Relaxed structures from a DFT study of an ordered monolayer of the sulfonic acid C4H10O3S (R-SO3H → RSO3* + ½ H2, R = butyl) on bare Ir(111)

They can include metastable forms, forms that only their symmetry keeps from distorting, and reference structures, such as a clean host or a free molecule. Many lattices were held, and may come from another functional. Learned potentials proposed many of the starting structures, and made any amorphous part.

A slab (4 C, 9 H, 12 Ir, 3 O and 1 S atoms), relaxed in rev-vdW-DF2 with the first 6 atoms held:
29
Lattice="-4.0664 -2.3477 0 0 -4.6954 0 0 0 36" pbc="T T F"
Ir -2.711 -3.13 1
Ir 0 -3.13 1
Ir -1.355 -0.783 1
Ir -1.355 -3.913 3.213
Ir -2.711 -1.565 3.213
Ir 0 -1.565 3.213
Ir -2.706 -4.697 5.445
Ir -1.352 -2.351 5.445
Ir -4.062 -2.349 5.41
Ir -4.063 -5.465 7.622
Ir -2.695 -3.139 7.619
Ir -1.366 -0.792 7.618
O -2.826 -3.079 9.847
O -1.24 -0.729 9.837
O -4.064 -5.628 9.923
S -0.001 -0.027 10.255
C -0.024 -0.154 12.033
H -1.964 -2.281 12.186
H -0.1 -1.238 12.216
H -0.961 -4.37 12.356
H -2.866 -5.508 12.573
C -2.863 -1.909 12.707
C -2.82 -2.277 14.194
H -2.831 -3.378 14.286
H -0.673 -2.083 14.473
H -3.741 -6.619 14.689
H -1.593 -5.319 14.899
C -1.608 -1.724 14.93
H -1.601 -2.028 15.989

A slab (4 C, 9 H, 12 Ir, 3 O and 1 S atoms), relaxed in rev-vdW-DF2 with the first 6 atoms held:
29
Lattice="-4.0664 -2.3477 0 0 -4.6954 0 0 0 36" pbc="T T F"
Ir -2.711 -3.13 1
Ir 0 -3.13 1
Ir -1.355 -0.783 1
Ir -1.355 -3.913 3.213
Ir -2.711 -1.565 3.213
Ir 0 -1.565 3.213
Ir -2.706 -4.693 5.435
Ir -4.065 -2.353 5.436
Ir -1.349 -2.351 5.432
Ir -2.711 -3.139 7.619
Ir -0.003 -3.129 7.622
Ir -1.348 -0.779 7.618
O -2.687 -3.011 9.836
O -1.447 -0.859 9.834
O -3.923 -5.562 9.958
S -2.669 -1.587 10.262
C -2.496 -1.67 12.034
H -3.72 -3.421 12.213
H -1.51 -2.143 12.169
H -2.434 -5.322 12.381
H -0.485 -4.268 12.636
C -3.591 -2.457 12.735
C -3.239 -2.676 14.209
H -2.271 -3.205 14.267
H -0.385 -2.105 14.537
H -3.078 -6.395 14.697
H -1.189 -5.283 14.992
C -0.221 -1.113 14.986
H -3.983 -3.611 16.034

A slab (4 C, 9 H, 12 Ir, 3 O and 1 S atoms), relaxed in rev-vdW-DF2 with the first 6 atoms held:
29
Lattice="-4.0664 -2.3477 0 0 -4.6954 0 0 0 36" pbc="T T F"
Ir -2.711 -3.13 1
Ir 0 -3.13 1
Ir -1.355 -0.783 1
Ir -1.355 -3.913 3.213
Ir -2.711 -1.565 3.213
Ir 0 -1.565 3.213
Ir -2.706 -4.698 5.411
Ir -4.063 -2.351 5.446
Ir -1.35 -2.348 5.446
Ir -2.708 -3.117 7.622
Ir -0.01 -3.139 7.624
Ir -1.341 -0.791 7.618
O -1.452 -5.419 9.815
O -3.93 -5.419 9.902
O -2.696 -3.276 9.885
S -2.681 -4.708 10.262
C -2.563 -4.777 12.058
H -1.697 -5.428 12.241
H -1.589 -2.869 12.226
H -3.469 -5.298 12.402
H -3.311 -2.834 12.619
C -2.389 -3.43 12.741
C -2.055 -3.626 14.223
H -1.121 -4.212 14.3
H -1.108 -1.699 14.576
H -2.838 -4.244 14.696
C -1.901 -2.329 15.005
H -2.834 -1.744 14.993
H -1.644 -2.524 16.058

A slab (8 C, 18 H, 28 Ir, 6 O and 2 S atoms), relaxed in rev-vdW-DF2 with the first 14 atoms held:
62
Lattice="-9.4882 -2.3477 0 0 -4.6954 0 0 0 36" pbc="T T F"
Ir -6.777 -5.478 1
Ir -4.066 -5.478 1
Ir -8.133 -3.13 1
Ir -5.422 -3.13 1
Ir -2.711 -3.13 1
Ir 0 -3.13 1
Ir -1.355 -0.783 1
Ir -8.133 -6.261 3.213
Ir -6.777 -3.913 3.213
Ir -4.066 -3.913 3.213
Ir -1.355 -3.913 3.213
Ir -5.422 -1.565 3.213
Ir -2.711 -1.565 3.213
Ir 0 -1.565 3.213
Ir -8.136 -4.693 5.42
Ir -5.421 -4.701 5.422
Ir -2.708 -4.694 5.422
Ir -6.787 -2.343 5.423
Ir -4.057 -2.343 5.424
Ir -0.003 -4.693 5.456
Ir -1.354 -2.346 5.457
Ir -6.746 -5.488 7.623
Ir -4.095 -5.487 7.627
Ir -8.116 -3.117 7.621
Ir -5.42 -3.129 7.569
Ir -2.727 -3.12 7.632
Ir -0.01 -3.133 7.634
Ir -1.349 -0.786 7.637
O -8.078 -3.247 9.826
O -9.324 -5.391 9.897
O -6.837 -5.391 9.901
O -4.012 -5.416 9.883
O -2.782 -3.269 9.883
O -1.523 -0.708 9.921
S -8.082 -4.67 10.264
S -2.776 -4.699 10.286
C -8.08 -4.551 12.039
H -6.685 -2.902 11.952
C -2.847 -4.669 12.071
H -1.52 -2.982 12.194
H -3.797 -4.155 12.291
H -9.014 -4.019 12.278
H -8.152 -5.583 12.42
H -5.962 -4.45 12.41
H -2.935 -1.027 12.387
H -0.74 -4.528 12.527
C -6.85 -3.811 12.56
C -1.663 -3.949 12.708
C -7.007 -3.437 14.036
H -5.575 -1.792 13.975
C -1.888 -3.732 14.208
H -7.915 -2.817 14.154
H -2.818 -3.154 14.347
H -0.578 -2.005 14.447
H -7.183 -4.348 14.639
H -4.902 -3.329 14.568
C -5.796 -2.686 14.584
H -2.059 -4.707 14.703
H -9.283 -5.904 14.817
C -0.741 -2.997 14.899
H -5.953 -2.362 15.624
H -0.947 -2.846 15.969

A slab (8 C, 18 H, 28 Ir, 6 O and 2 S atoms), relaxed in rev-vdW-DF2 with the first 14 atoms held:
62
Lattice="-9.4882 -2.3477 0 0 -4.6954 0 0 0 36" pbc="T T F"
Ir -6.777 -5.478 1
Ir -4.066 -5.478 1
Ir -8.133 -3.13 1
Ir -5.422 -3.13 1
Ir -2.711 -3.13 1
Ir 0 -3.13 1
Ir -1.355 -0.783 1
Ir -8.133 -6.261 3.213
Ir -6.777 -3.913 3.213
Ir -4.066 -3.913 3.213
Ir -1.355 -3.913 3.213
Ir -5.422 -1.565 3.213
Ir -2.711 -1.565 3.213
Ir 0 -1.565 3.213
Ir -8.139 -4.704 5.423
Ir -5.42 -4.695 5.429
Ir -2.711 -4.698 5.443
Ir -0.004 -4.696 5.427
Ir -6.769 -2.35 5.422
Ir -4.072 -2.341 5.444
Ir -1.349 -2.34 5.447
Ir -6.808 -5.483 7.606
Ir -4.061 -5.479 7.644
Ir -8.116 -3.135 7.579
Ir -5.441 -3.12 7.645
Ir -2.711 -3.115 7.576
Ir -9.479 -5.479 7.658
Ir -1.352 -0.774 7.659
O -4.106 -5.35 9.789
O -5.343 -3.201 9.782
O -0.013 -3.233 9.799
O -1.326 -0.657 9.807
S -5.228 -4.566 10.41
O -6.5 -5.28 10.453
S -0.654 -4.302 10.644
H -8.332 -3.444 10.747
C -8.777 -2.754 11.486
O -1.547 -3.745 11.642
H -8.055 -6.64 11.68
H -3.761 -3.535 11.852
C -4.633 -4.181 12.038
H -3.48 -1.283 12.312
H -5.44 -3.593 12.502
H -0.466 -1.91 12.505
C -9.232 -3.464 12.758
C -4.236 -5.396 12.868
H -7.516 -4.777 12.877
H -5.111 -1.355 13.035
H -0.274 -0.396 13.405
C -8.052 -4.064 13.528
H -7.331 -3.258 13.773
H -2.823 -4.234 13.993
C -3.651 -4.931 14.205
H -2.368 -1.961 14.549
H -9.217 -5.563 14.598
C -8.495 -4.759 14.815
H -4.417 -4.353 14.756
C -3.143 -1.381 15.076
H -3.955 -2.074 15.348
H -7.642 -5.204 15.351
H -8.988 -4.048 15.499
H -2.701 -0.999 16.011

A slab (8 C, 18 H, 28 Ir, 6 O and 2 S atoms), relaxed in rev-vdW-DF2 with the first 14 atoms held:
62
Lattice="-9.4882 -2.3477 0 0 -4.6954 0 0 0 36" pbc="T T F"
Ir -6.777 -5.478 1
Ir -4.066 -5.478 1
Ir -8.133 -3.13 1
Ir -5.422 -3.13 1
Ir -2.711 -3.13 1
Ir 0 -3.13 1
Ir -1.355 -0.783 1
Ir -8.133 -6.261 3.213
Ir -6.777 -3.913 3.213
Ir -4.066 -3.913 3.213
Ir -1.355 -3.913 3.213
Ir -5.422 -1.565 3.213
Ir -2.711 -1.565 3.213
Ir 0 -1.565 3.213
Ir -8.13 -4.7 5.442
Ir -5.424 -4.699 5.427
Ir -2.705 -4.697 5.418
Ir 0.001 -4.693 5.433
Ir -4.074 -2.356 5.421
Ir -6.769 -2.346 5.446
Ir -1.347 -2.338 5.451
Ir -6.776 -5.478 7.645
Ir -4.046 -5.487 7.582
Ir -8.134 -3.126 7.574
Ir -2.744 -3.123 7.597
Ir -0.01 -3.12 7.637
Ir -5.413 -3.143 7.668
Ir -1.377 -0.768 7.667
O -0.022 -3.155 9.743
O -6.715 -5.481 9.764
O -5.446 -3.335 9.832
O -1.254 -0.613 9.828
S -1.024 -3.985 10.511
S -6.115 -4.415 10.639
O -2.252 -3.282 10.838
H -4.237 -1.12 10.845
C -4.8 -5.196 11.568
O -7.09 -3.901 11.582
H -8.702 -2.569 11.611
H -4.151 -4.362 11.882
C -0.098 -4.372 11.978
H -9.256 -5.741 12.368
H -5.987 -2.12 12.375
H -1.33 -1.372 12.494
C -5.348 -6 12.745
H -3.546 -2.483 12.989
C -0.893 -0.488 12.992
H -5.994 -5.35 13.36
H -1.738 -4.583 13.373
C -4.223 -1.872 13.614
H -8.637 -3.861 13.751
H -3.612 -1.039 14.004
C -9.486 -3.281 14.155
H -5.401 -3.521 14.423
H -9.043 -2.392 14.64
H -1.221 -2.649 14.722
C -4.763 -2.697 14.782
C -0.76 -1.763 15.189
H -3.948 -3.133 15.381
H -5.378 -2.075 15.454
H -1.571 -1.177 15.654
H -0.095 -2.113 15.994

A slab (4 C, 9 H, 16 Ir, 3 O and 1 S atoms), relaxed in rev-vdW-DF2 with the first 8 atoms held:
33
Lattice="2.7109 4.6954 0 -2.7109 4.6954 0 0 0 36" pbc="T T F"
Ir 0 1.565 1
Ir -1.355 3.913 1
Ir 1.355 3.913 1
Ir 0 6.261 1
Ir 0 3.13 3.213
Ir -1.355 5.478 3.213
Ir 1.356 5.478 3.213
Ir 0 7.826 3.213
Ir -1.35 2.353 5.43
Ir 1.347 2.35 5.43
Ir 0.001 4.687 5.43
Ir 2.71 4.695 5.425
Ir -0.001 1.578 7.638
Ir -1.344 3.908 7.636
Ir 1.344 3.905 7.639
Ir 0 6.261 7.578
O -0.018 1.435 9.886
O -1.443 4.003 9.865
O 1.497 3.955 9.951
S -2.689 4.7 10.293
H -0.569 5.481 12.038
C -2.586 4.719 12.074
H 0.904 2.018 12.315
H 1.828 4.986 12.433
H 0.337 8.37 12.352
C -1.513 5.682 12.577
C -1.301 5.542 14.088
H 0.682 6.457 14.123
H -0.969 4.512 14.315
H -0.643 7.581 14.496
H 0.445 0.977 14.612
C -0.29 6.547 14.637
H -0.114 6.399 15.714

A slab (4 C, 9 H, 16 Ir, 3 O and 1 S atoms), relaxed in rev-vdW-DF2 with the first 8 atoms held:
33
Lattice="-5.4218 0 0 0 -4.6954 0 0 0 36" pbc="T T F"
Ir -2.711 -3.13 1
Ir 0 -3.13 1
Ir -4.066 -0.783 1
Ir -1.355 -0.783 1
Ir -4.066 -3.913 3.213
Ir -1.355 -3.913 3.213
Ir -2.711 -1.565 3.213
Ir 0 -1.565 3.213
Ir 0 -4.692 5.43
Ir -4.074 -2.342 5.431
Ir -1.349 -2.341 5.431
Ir -2.71 -0.005 5.431
Ir -2.714 -3.129 7.574
Ir 0 -3.122 7.623
Ir -4.045 -0.792 7.635
Ir -1.377 -0.792 7.632
O -0.017 -3.259 9.849
O -4.182 -0.694 9.948
O -1.256 -0.71 9.874
S -0.02 -4.683 10.283
H -1.618 -3.039 11.885
C -0.11 -4.577 12.06
H -2.25 -4.635 12.308
H -4.652 -3.978 12.345
H -5.404 -0.908 12.442
C -1.422 -3.932 12.508
H -2.976 -2.051 13.806
C -1.39 -3.535 13.986
H -0.563 -2.819 14.152
H -3.531 -3.64 14.385
C -2.708 -2.911 14.445
H -1.158 -4.418 14.61
H -2.653 -2.557 15.485

A slab (4 C, 9 H, 16 Ir, 3 O and 1 S atoms), relaxed in rev-vdW-DF2 with the first 8 atoms held:
33
Lattice="-5.4218 0 0 0 -4.6954 0 0 0 36" pbc="T T F"
Ir -2.711 -3.13 1
Ir 0 -3.13 1
Ir -4.066 -0.783 1
Ir -1.355 -0.783 1
Ir -4.066 -3.913 3.213
Ir -1.355 -3.913 3.213
Ir -2.711 -1.565 3.213
Ir 0 -1.565 3.213
Ir -4.06 -2.343 5.436
Ir -1.362 -2.348 5.42
Ir -5.408 -0.004 5.425
Ir -2.716 -4.685 5.453
Ir -0.016 -3.136 7.583
Ir -1.329 -0.778 7.584
Ir -2.7 -3.122 7.656
Ir -4.07 -0.784 7.656
O -2.673 -2.983 9.796
O -3.951 -0.84 9.779
H -5.296 -3.392 10.501
S -3.424 -1.975 10.634
C -4.893 -2.745 11.303
H -0.177 -1.91 11.451
O -2.605 -1.492 11.72
H -1.083 -4.587 12.414
H -3.955 -4.35 12.422
C -4.64 -3.505 12.601
C -0.548 -3.999 13.179
H -4.135 -2.838 13.321
H -1.194 -3.13 13.395
H -5.137 -1.015 14.249
C -0.363 -0.144 14.441
H -1.33 -0.519 14.81
H -5.318 -4.254 15.25
